crystal	space group	case	functional	remark	result
NiSbO2	C2221	+3% uniaxial strain along [100]	MACE-MPA-0 (machine-learned potential)	doubtful: it relaxed to a cell whose proportions differ from the given one's by over 8%	energy relative to the unstrained structure 1.584 meV/atom; stress along the uniaxial loading direction (positive for tension) 1.020 GPa
Zr6Si2Al	#189	on the lattice of Zr6Ga2Al	r2SCAN-L	-	density of states within about 0.2 eV of the Fermi energy 1.025 states/eV per atom
As4Se3	#166	-	vdW-DF3-opt1	-	c44 39.41 GPa; Poisson's ratio (Voigt–Reuss–Hill average) 0.247
BaIrRhC2	#119	on the lattice of BaIrRhB2	r2SCAN meta-GGA	-	mean nearest-neighbor separation 2.409 Å; average of the 4 shortest interatomic distances from the C site 2.163 Å
InAl3As2Sb2	#160	-1.5% biaxial strain in the (0001) plane	HSE06 hybrid DFT	-	(0001) out-of-plane strain 0.804 %
Ga3B2P5	#160	-	HISS+SOC	-	calculated energy band gap 1.6 eV
Ti3NbRu4	Pmmm	-	PET-MAD-S 1.6 (machine-learned potential)	without LO-TO splitting	highest Γ-point phonon frequency 264 cm-1
AgCuTlInSe4	#82	-	GGA-PBEsol	-	lowest zone-center optical phonon frequency (negative if imaginary) 36.22 cm-1
HfIrAg2	#123	-	PET-OMAD-S (machine-learned potential)	-	atomic volume 17 Å³ per atom
Ge9C	#160	-	vdW-DF-cx	-	density of states within about 0.2 eV of the Fermi energy 0.088 states/eV per atom
Cd2Al	#65	on the lattice of Zn2Al	r2SCAN meta-GGA	-	mean nearest-neighbor separation 2.737 Å; average of the 12 shortest interatomic distances from the Cd site 2.774 Å
Hg3Se2Te	C2	-	PET-OMat-S+D3(BJ) (machine-learned potential)	-	incompressibility 29 GPa